DFT results

At the r²SCAN level, Nb₆InSn [Pm3̄] shows a shear modulus of 16.8 GPa, a Young's modulus of 48.9 GPa, a Poisson ratio of 0.45, a density of 8.79 g/cm³, a hydrostatic bulk modulus of 166 GPa and a universal anisotropy index of 4.3.
At the r²SCAN level, Pt₂GaGe [P2₁/m] shows a shear modulus of 60.8 GPa, a Young's modulus of 161 GPa, a Poisson ratio of 0.32, a density of 13.7 g/cm³, a hydrostatic bulk modulus of 144 GPa and a universal anisotropy index of 0.82.
At the r²SCAN level, Sc6PdPt5 [Cmmm] shows a shear modulus of 43.2 GPa, a Young's modulus of 118 GPa, a Poisson ratio of 0.36, a density of 10.5 g/cm³, a hydrostatic bulk modulus of 144 GPa and a universal anisotropy index of 0.28.
According to r²SCAN, TiTa₃Nb₄ [P4/mmm] has a shear modulus of 38.7 GPa, a Young's modulus of 108 GPa, a Poisson ratio of 0.39, a density of 11.1 g/cm³, a hydrostatic bulk modulus of 169 GPa and a universal anisotropy index of 0.12.
At the r²SCAN+U level, Ni2CrTi3(PO4)6 [R3] shows a shear modulus of 65.5 GPa, a Young's modulus of 171 GPa, a Poisson ratio of 0.30, a density of 3.41 g/cm³, a hydrostatic bulk modulus of 144 GPa and a universal anisotropy index of 0.07.
According to r²SCAN, La₄Ge₂As [I4̄2d] has a shear modulus of 28.7 GPa, a Young's modulus of 73.5 GPa, a Poisson ratio of 0.28, a density of 6.33 g/cm³, a hydrostatic bulk modulus of 56.0 GPa and a universal anisotropy index of 0.12.
At the r²SCAN+U level, TiV₃O₈ [P1] shows a shear modulus of 61.2 GPa, a Young's modulus of 164 GPa, a Poisson ratio of 0.34, a density of 3.92 g/cm³, a hydrostatic bulk modulus of 167 GPa and a universal anisotropy index of 0.28.
According to r²SCAN, Ge (germanium) [P4₃2₁2] has a shear modulus of 54.7 GPa, a Young's modulus of 127 GPa, a Poisson ratio of 0.16, a density of 5.77 g/cm³, a hydrostatic bulk modulus of 61.3 GPa and a universal anisotropy index of 0.30. In the lab, it shows a density of 5880 kg/m³ (γ, tP12, metastable, decompressed from high pressure) and a bulk modulus of 76 GPa (Ge-III, st12, pressure derivative fixed at 5, compression). In the lab, Ge (Fd-3m) shows a Young's modulus of 132 GPa and a Poisson's ratio of 0.28. In the lab, Ge (cubic, Fd-3m) shows a shear modulus of 53.82 GPa (298 K).
According to r²SCAN, Mg₂(PO₄)(OH) (magnesium hydroxyphosphate) [Pnma] has a shear modulus of 61.0 GPa, a Young's modulus of 155 GPa, a Poisson ratio of 0.27, a density of 2.85 g/cm³, a hydrostatic bulk modulus of 113 GPa and a universal anisotropy index of 0.06. Measurements on Mg2(PO4)(OH) (holtedahlite, P31m) find a density of 2.94 g/cm³ (measured specific gravity, natural sample).
According to r²SCAN+U, La₂MgMoO₆ [P1̄] has a shear modulus of 65.4 GPa, a Young's modulus of 172 GPa, a Poisson ratio of 0.31, a density of 6.47 g/cm³, a hydrostatic bulk modulus of 149 GPa and a universal anisotropy index of 0.57.
At the r²SCAN level, BaCuInF7 [C2/c] shows a shear modulus of 26.1 GPa, a Young's modulus of 67.3 GPa, a Poisson ratio of 0.29, a density of 5.23 g/cm³, a hydrostatic bulk modulus of 44.5 GPa and a universal anisotropy index of 1.3.
At the r²SCAN level, InNb₆S₈ [P3̄] shows a shear modulus of 63.0 GPa, a Young's modulus of 156 GPa, a Poisson ratio of 0.24, a density of 5.60 g/cm³, a hydrostatic bulk modulus of 96.5 GPa and a universal anisotropy index of 0.17.
At the r²SCAN+rVV10 level, Sr₂RhN [P4/mmm] shows a shear modulus of 27.6 GPa, a Young's modulus of 72.2 GPa, a Poisson ratio of 0.31, a density of 4.53 g/cm³, a hydrostatic bulk modulus of 56.2 GPa and a universal anisotropy index of 6.4.
At the r²SCAN level, SrSO₃ (strontium sulfite) [Pnma] shows a shear modulus of 35.4 GPa, a Young's modulus of 89.4 GPa, a Poisson ratio of 0.26, a density of 3.94 g/cm³, a hydrostatic bulk modulus of 61.6 GPa and a universal anisotropy index of 0.32. Measurements on SrSO3 (orthorhombic) find a density of 3.9 g/cm³.
At the r²SCAN level, IrGa2Ge [Cmcm] shows a shear modulus of 45.1 GPa, a Young's modulus of 121 GPa, a Poisson ratio of 0.34, a density of 10.3 g/cm³, a hydrostatic bulk modulus of 124 GPa and a universal anisotropy index of 2.0.
According to r²SCAN+rVV10, AgMg2InSe4 [Cm] has a shear modulus of 14.0 GPa, a Young's modulus of 38.3 GPa, a Poisson ratio of 0.36, a density of 4.56 g/cm³, a hydrostatic bulk modulus of 47.0 GPa and a universal anisotropy index of 0.15.
At the r²SCAN level, Co₂Pd₂Pt₅ [P1̄] shows a shear modulus of 77.8 GPa, a Young's modulus of 208 GPa, a Poisson ratio of 0.34, a density of 16.6 g/cm³, a hydrostatic bulk modulus of 216 GPa and a universal anisotropy index of 0.63.
At the r²SCAN level, Sc₅Rh₄In [P4/mmm] shows a shear modulus of 27.3 GPa, a Young's modulus of 74.6 GPa, a Poisson ratio of 0.37, a density of 7.04 g/cm³, a hydrostatic bulk modulus of 66.3 GPa and a universal anisotropy index of 30.
According to r²SCAN, Y₂Ni₄ZnGa₃ [P4̄m2] has a shear modulus of 26.5 GPa, a Young's modulus of 73.8 GPa, a Poisson ratio of 0.40, a density of 7.16 g/cm³, a hydrostatic bulk modulus of 116 GPa and a universal anisotropy index of 4.6.
At the r²SCAN+U level, AlVO3 [P1] shows a shear modulus of 90.6 GPa, a Young's modulus of 230 GPa, a Poisson ratio of 0.27, a density of 4.07 g/cm³, a hydrostatic bulk modulus of 167 GPa and a universal anisotropy index of 0.19.
According to r²SCAN, BaMnCoP₂ [I4̄m2] has a shear modulus of 47.7 GPa, a Young's modulus of 114 GPa, a Poisson ratio of 0.20, a density of 5.40 g/cm³, a hydrostatic bulk modulus of 62.7 GPa and a universal anisotropy index of 0.20.
At the r²SCAN level, ZnAlF₅·2H₂O [Imma] shows a shear modulus of 37.7 GPa, a Young's modulus of 96.9 GPa, a Poisson ratio of 0.28, a density of 3.08 g/cm³, a hydrostatic bulk modulus of 71.7 GPa and a universal anisotropy index of 0.52.
According to r²SCAN, glaserite-type K₃TmV₂O₈ has a shear modulus of 28.9 GPa, a Young's modulus of 73.2 GPa, a Poisson ratio of 0.26, a density of 3.83 g/cm³, a hydrostatic bulk modulus of 50.3 GPa and a universal anisotropy index of 1.8.
At the r²SCAN+rVV10 level, C₇H₁₇Br₂MnNO₄ [P2₁] shows a shear modulus of 6.4 GPa, a Young's modulus of 16.8 GPa, a Poisson ratio of 0.31, a density of 2.11 g/cm³, a hydrostatic bulk modulus of 14.6 GPa and a universal anisotropy index of 0.89.
According to r²SCAN, Gd₃MgO [Pm3̄m] has a shear modulus of 39.8 GPa, a Young's modulus of 99.6 GPa, a Poisson ratio of 0.25, a density of 7.27 g/cm³, a hydrostatic bulk modulus of 66.8 GPa and a universal anisotropy index of 0.08.
According to r²SCAN, GdInO₃ (gadolinium indate) [Pnma] has a shear modulus of 63.8 GPa, a Young's modulus of 170 GPa, a Poisson ratio of 0.33, a density of 8.05 g/cm³, a hydrostatic bulk modulus of 161 GPa and a universal anisotropy index of 0.28.
According to r²SCAN, AgAlSbS₄ [Imma] has a shear modulus of 20.9 GPa, a Young's modulus of 57.2 GPa, a Poisson ratio of 0.37, a density of 4.33 g/cm³, a hydrostatic bulk modulus of 72.6 GPa and a universal anisotropy index of 1.2.
At the r²SCAN level, Sr8PtP2 [C2/m] shows a shear modulus of 13.5 GPa, a Young's modulus of 34.2 GPa, a Poisson ratio of 0.27, a density of 3.61 g/cm³, a hydrostatic bulk modulus of 24.3 GPa and a universal anisotropy index of 0.71.
At the r²SCAN level, CaCuAl₂ [Cmcm] shows a shear modulus of 47.3 GPa, a Young's modulus of 112 GPa, a Poisson ratio of 0.18, a density of 3.41 g/cm³, a hydrostatic bulk modulus of 54.5 GPa and a universal anisotropy index of 0.62.
At the r²SCAN level, Mg₂Ti₃VS₈ [Cm] shows a shear modulus of 29.2 GPa, a Young's modulus of 78.3 GPa, a Poisson ratio of 0.34, a density of 3.02 g/cm³, a hydrostatic bulk modulus of 81.5 GPa and a universal anisotropy index of 0.75.
At the r²SCAN level, TiMnRhGe [F-43m] shows a shear modulus of 117 GPa, a Young's modulus of 298 GPa, a Poisson ratio of 0.28, a density of 8.81 g/cm³, a hydrostatic bulk modulus of 223 GPa and a universal anisotropy index of 0.00.
According to r²SCAN+U, U3O8 [Cmcm] has a shear modulus of 59.0 GPa, a Young's modulus of 157 GPa, a Poisson ratio of 0.33, a density of 8.23 g/cm³, a hydrostatic bulk modulus of 150 GPa and a universal anisotropy index of 4.5. In the lab, U3O8 (Cmcm) shows a density of 8.38 g/cm³ (β, orthorhombic). In the lab, U3O8 (Amm2) shows a Young's modulus of 172.2 GPa (293 K).